DFT results

compound	space group	theory	theoretical bandgap energy [eV]
BaSrZr2O6	Cmmm	HSE	4.69